First-principles data

ordered Ge0.7Si0.3 [R3m] | GFN1-xTB (tight binding) | cell volume per atom: 23.6 A^3/atom
BaIr2O6 [P-31m] | LAK | cell volume per atom: 15.5 A^3/atom
AlC4Hf2Zr [Pmmm] | AM05 | cell volume per atom: 11.8 A^3/atom
Br2CsIn [R-3m], (0001) plane strained biaxially by +1.5% | DFT (PBEsol) | cell volume per atom: 40.4 A^3/atom